Computed values

thallium-doped 4H-SiC (P6_3mc) containing 3.0×10²¹ cm⁻³ of substitutional Tl_C (6.25% of that sublattice), periodic array of neutral dopants, site beside 4 Si (hexagonal), at the undoped r2SCAN lattice, site symmetry 3m, no spin-orbit coupling / TASK on r²SCAN geometries (remark: not checked against measurements; the structure may be peculiar to so small a cell; another form is close in energy, and other methods may prefer it) / computed mean energy of the lowest impurity band in the gap (above the valence band edge): 0.34 eV / computed bottom of the lowest impurity band in the gap (above the valence band edge): -0.09 eV / computed top of the lowest impurity band in the gap (above the valence band edge): 0.65 eV / filling of the lowest impurity band in the gap: 100 % / share on Tl of the lowest impurity band in the gap: 16 % / share on Tl's neighbors of the lowest impurity band in the gap: 29 %
GaN in P63mc, no. 186, primary knock-on gallium atom, wurtzite structure, bonded to 4 N, 192-atom cell at 0 K, kicked about 3° off [0001], 3° from pointing at a bonded neighbour, on a line that passes 0.1 Å from the N atom 1.9 Å ahead, one trajectory after a recoil of 42.8 eV / r²SCAN molecular dynamics / distance of the struck atom from its site (at 651.46 fs): 0.28 Å
Pt in Fm-3m, no. 225, tantalum replacing platinum at the 60-degree (1/2)⟨110⟩ dislocation, Burgers vector 1/2⟨110⟩, line along ⟨110⟩, glide plane (111), one defect per 8.3 Å of line / r²SCAN on PBEsol geometries (remark: this method missed its lab check in other metals) / binding energy to the dislocation (positive if they attract): 0.08 eV
amorphous In-Ga-Zn oxide (In:Ga:Zn = 2:1:1), O atom (neighbours Zn at 1.89 Å (which has 4 O), Zn at 1.89 Å (4 O), In at 2.06 Å (5 O)), defect-free, quenched sample 7, 1 eV broadening, energy scale calibrated to ZnO's measured peak / r²SCAN with half a core hole (remark: such values missed their lab check; a learned potential made the glass) / onset of the O K-edge absorption (where the cross-section reaches 0.25 Mb): 531.46 eV / centroid of the O K-edge absorption (over 528 to 548 eV): 538.82 eV / peak energy of the O K-edge absorption (1st of 2 peaks): 537.0 eV / peak energy of the O K-edge absorption (2nd of 2 peaks): 539.9 eV
Ag in Fm-3m, no. 225, substitutional iron (Fe_Ag) / optB86b-vdW on r²SCAN geometries (remark: not checked against measurements) / solution energy (against bulk Fe): 1.38 eV
an As dangling bond (backed by one Al, one Ga and one In) near the interface of Al2O3 on As-terminated In0.5Ga0.5As(001), 1.1 Å into the In0.5Ga0.5As from interface 1, the upper As-terminated (001) face of In0.5Ga0.5As against Al2O3, total charge 0, reaction: among the atoms of As-H + HF, a step that breaks As-H, Al-O and F-H and forms As-As, O-Al, O-Al, Al-O, Al-O and H-H / r²SCAN (remark: one path at one site in one model; an end point may not be fully relaxed; may include a change elsewhere in the stack; not checked against measurements) / reaction energy (final less initial state): -1.50 eV
isolated Ti adatom at the B-type step (triangular microfacet) on Ir(111) / GGA-PBEsol (remark: the same calculation in r2SCAN+rVV10 missed its lab check on barriers) / hopping barrier on the upper terrace: 0.379 eV / hopping barrier along the step's foot: 0.356 eV / barrier for descending the step by a hop, from its upper edge: 0.641 eV / Ehrlich-Schwoebel barrier by a hop (descent saddle less terrace saddle): 0.370 eV / barrier for descending the step by exchange, from its upper edge: 0.790 eV / Ehrlich-Schwoebel barrier by exchange (descent saddle less terrace saddle): 0.520 eV
InGaZnO4 in non-crystalline form, reaction Zn-O + NH3 → Zn-NH2 + H-O of one molecule with one Zn-O bond, at one 1.95 Å bond picked for a low transition state and for a low product, with the attacked Zn bonded to 4 O, and the leaving O to 2 Zn, 1 Ga and 1 In at angles of 90°, 104° and 157° to the bond / transition-state theory on r²SCAN+rVV10 (remark: not checked against measurements; a learned potential made the glass; other bonds change too; the search is unsure in glasses with a metal; includes the molecule's move from another atom, where it may react more easily; rough, as the saddle's unstable mode wasn't resolved; the attacked bond doesn't fully break; a higher saddle may lie on the way; no tunnelling or back reaction) / log10 of the rate constant in s⁻¹ (once the molecule is beside the bond, 400 °C): 7.0 / log10 of the rate constant in s⁻¹ (once the molecule is beside the bond, 900 °C): 9.6